First-principles data

MoSi5Ge6 [P3m1, trigonal] / MACE-MPA-0 (machine-learned potential) (remark: without LO-TO splitting) / highest Γ-point phonon frequency: 335 cm⁻¹
elpasolite-type AlNaCs2F6, -1% biaxial strain in the (001) plane / hybrid DFT (HSE06) / theoretical E_g (direct): 9.074 eV / elastic strain energy: 0.316 meV per atom / average in-plane stress (tensile positive): -0.314 GPa
Al2Fe7 [P-3m1, trigonal], at 9 GPa / DFT (r2SCAN) / magnetic moment per atom: 1.86 μB per atom
NbWMo2Si8 [P4/mmm] / PET-OMat-S (machine-learned potential) / bulk modulus B: 195 GPa
AlLiTe2O8 [C2/m, monoclinic], on the lattice of LiAlSe2O8 / DFT (r2SCAN) / static dielectric constant ε_0: 9.3
BAl4As4Sb [I-4m2, tetragonal], +1.5% shear strain between [100] and [001] / hybrid DFT (HSE06) / mean nearest-neighbour (NN) spacing: 2.395 Å / shortest B–X distance (X in the first shell): 2.245 Å / maximum first-shell bond length around boron: 2.273 Å
GaScY2N4 [R3m, rhombohedral] / hybrid DFT (HSE06) / theoretical E_g (direct): 2.438 eV
Mo3Ta [Immm, orthorhombic] / hybrid DFT (HSE06) (remark: without LO-TO splitting) / highest Γ-point phonon frequency: 267 cm⁻¹
ZrMoSi [Pnma] / PET-OMAD-S (machine-learned potential) / arithmetic mean of the Voigt and Reuss shear moduli: 106.5 GPa / Young's modulus (Voigt–Reuss–Hill average): 264.3 GPa / polycrystalline Poisson's ratio ν (Hill average): 0.241 / polycrystalline longitudinal elastic wave velocity v_l: 6.574 km s⁻¹ / polycrystalline shear wave velocity: 3.840 km s⁻¹ / Debye temperature derived from elastic moduli: 498.0 K
Be4Hg2S3Se3 [P3m1, trigonal] / hybrid DFT (HSE06) / theoretical E_g (direct): 2.004 eV
LiCsSe [P4/nmm, tetragonal] / DFT (PBEsol) / formation energy: -1.21 eV per atom
RhRuTa2 [Fm-3m, cubic] / hybrid DFT (HSE06) / D(E) averaged from about 0.2 eV below to about 0.2 eV above E_F: 0.948 states/eV per atom / Fermi velocity averaged over the Fermi surface: 4.273 10⁵ m/s